DFT results

Calculations on an inhibitor layer of aniline (bound by aniline → C6H6N* + ½ H2) on clean Cu(111) surface (simulation cell cross-section 1.48 nm²) with r2SCAN+rVV10 (remark: this method missed its lab check on layers' densities and losses; the full layer is unfavourable at 200 °C and 100 Pa) yield a reaction energy per added molecule (from 4.7 to 5.4 per nm²) of 0.00 eV and a reaction energy per added molecule (from 5.4 to 6.1 per nm²) of 4.88 eV.
With optB88-vdW//r2SCAN+rVV10, we obtain for an inhibitor layer of pyrrole (bound by pyrrole + OH* → C4H4N* + H2O) on amorphous HfO2 with 6.7 OH per nm² (1.19 nm² cell) (remark: r2SCAN+rVV10 missed its lab check on layers' densities and losses; one patch of a glass that a learned potential made; the full layer is unfavourable at 200 °C and 100 Pa) a reaction energy per added molecule (from 2.5 to 3.3 per nm²) of 0.31 eV and a reaction energy per added molecule (from 3.3 to 4.2 per nm²) of 1.08 eV.
Calculations on an inhibitor layer of benzaldehyde (bound by benzaldehyde → C7H5O* + ½ H2) on clean W(110) surface (simulation cell cross-section 1.48 nm²) with rev-vdW-DF2//r2SCAN+rVV10 (remark: r2SCAN+rVV10 missed its lab check on layers' densities and losses) yield a reaction energy per added molecule (from 0 to 0.7 per nm²) of -3.63 eV, a reaction energy per added molecule (from 0.7 to 1.3 per nm²) of -3.76 eV, a reaction energy per added molecule (from 1.3 to 2 per nm²) of -3.12 eV and a reaction energy per added molecule (from 2 to 2.7 per nm²) of -1.25 eV.
With HSE06-D3(BJ)//r2SCAN+rVV10, we obtain for an inhibitor layer of phenylphosphonic acid (bound by PhPO3H2 + OH* → PC6H6O3* + H2O) on SiOCH, modeled as methylated amorphous SiO2 with 2.8 Si-CH3 and 1.4 OH per nm² (simulation cell cross-section 1.45 nm²) (remark: r2SCAN+rVV10 missed its lab check on layers' densities and losses; another form might fill its gaps; one patch of a glass that a learned potential made; the slab may have a lower form; this layer may not form) a reaction energy per added molecule (from 0 to 0.7 per nm²) of -0.73 eV and a reaction energy per added molecule (from 0.7 to 1.4 per nm²) of 0.29 eV.
Calculations on an ordered monolayer of the alkyne C8H6 (R-C≡CH → RCC* + ½ H2, R = phenyl) on bare Ru(0001) surface with BEEF-vdW on rev-vdW-DF2 geometries (remark: not checked against measurements; a small difference, which magnifies errors) yield a reaction energy per added molecule (on going from 3.17 to 3.97 per nm², negative if favourable) of -2.2 eV and a reaction energy per added molecule (on going from 3.97 to 4.54 per nm², negative if favourable) of -0.7 eV.
Calculations on an inhibitor layer of bis(dimethylamino)dimethylsilane (bound by SiMe2(NMe2)2 + H* → SiC4H12N* + C2H7N) on amorphous Al2O3 with 7.2 OH per nm² (1.11 nm² cell) with rev-vdW-DF2//r2SCAN+rVV10 (remark: r2SCAN+rVV10 missed its lab check on layers' densities and losses; one patch of a glass that a learned potential made; the full layer is bonded otherwise than a lone molecule; the slab has a lower form) yield a reaction energy per added molecule (from 0.9 to 1.8 per nm²) of -1.18 eV and a reaction energy per added molecule (from 1.8 to 2.7 per nm²) of -0.35 eV.
Calculations on an inhibitor layer of butylamine (bound by BuNH2 → C4H10N* + ½ H2) on clean Mo(110) surface (simulation cell cross-section 1.54 nm²) with r2SCAN+rVV10 (remark: this method missed its lab check on layers' densities and losses) yield a reaction energy per added molecule (from 3.9 to 4.6 per nm²) of -1.55 eV, a reaction energy per added molecule (from 4.6 to 5.2 per nm²) of -1.02 eV, a reaction energy per added molecule (from 5.2 to 5.9 per nm²) of -1.31 eV and a reaction energy per added molecule (from 5.9 to 6.5 per nm²) of 0.03 eV.